Calculated properties

crystal  system  method  remark  result
the reaction Rh(CH2CHCH2)(CO)2* → Rh(CH2CHCH2)(CO)* + CO* on Rh(100)  -  optB88-vdW//rev-vdW-DF2  the same calculation in rev-vdW-DF2 missed its lab check; it probably has a faster way to split  activation barrier from the adsorbed reactant 0.09 eV; energy of the transition state relative to the gas-phase reactant -3.50 eV
elementary step N2O* → N2* + O* on Cl-covered Mo(110) with 8.9 preadsorbed Cl atoms per nm²  1.12 nm² cell  rev-vdW-DF2  this method missed its lab check on clean surfaces' barriers; the layer rearranges into a higher form than its reference, and a lower one may exist; an adsorbed state may be short-lived; the barrier may be far too high, as the path may not begin at the reactant's lowest pose  activation barrier from the adsorbed reactant 0.45 eV
the reaction HCOOH* → HCOO* + H* on Ru(0001) precovered with 2.9 PF3 per nm²  1.02 nm² cell  RPBE//rev-vdW-DF2  -  activation barrier from the adsorbed reactant 0.46 eV; reverse activation barrier from the separately adsorbed products 1.21 eV; energy of the transition state less that on the clean surface, both relative to the gas 0.06 eV
CH3CH2I* → CH2CH2I* + H* on Cp-precovered Ir(111) (1.9 Cp/nm²)  1.61 nm² cell  RPBE//rev-vdW-DF2  the layer has a lower arrangement that the search missed; further bonds break past the saddle; the reactant is unbound in this method, so this means little  activation barrier from the adsorbed reactant 0.45 eV
reaction Al(CH3CH(CH2)CH3)3* → Al(CH3CH(CH2)CH3)2* + CH3CH(CH2)CH3* on Al/Ni-terminated NiAl(110) precovered with 1.2 iPr-amd per nm²  1.64 nm² cell, iPr-amd: N,N'-diisopropylacetamidinate  RPBE//rev-vdW-DF2  it may split as it lands; getting through the layer probably has a higher barrier; the reactant is unbound in this method, so this means little  activation barrier from the adsorbed reactant 1.90 eV